First-principles data

NiGa(BO3)2 (No. 2) by r2SCAN+U -> elastic constant C45 -0.2 GPa, elastic constant C46 -5.9 GPa, elastic constant C56 -16.8 GPa